HSE06 on r2SCAN geometries gives β-Ga2O3 (C2/m) with Ta on 4.17% of the Ga sites (1.6×10²¹ cm⁻³) (periodic array of neutral dopants, site beside 6 O, at the undoped r2SCAN lattice, no spin-orbit coupling) (remark: not checked against measurements) a Fermi level above the conduction band edge of 1.370 eV.